Simulation summary

- As<sub>2</sub>Bi<sub>2</sub>Pd<sub>7</sub>Sb in I4/mmm: r2SCAN meta-GGA average partial charge on palladium by Bader partitioning -0.24 e, average partial charge on bismuth by Bader partitioning 0.45 e, average partial charge on antimony by Bader partitioning 0.56 e, average partial charge on arsenic by Bader partitioning 0.13 e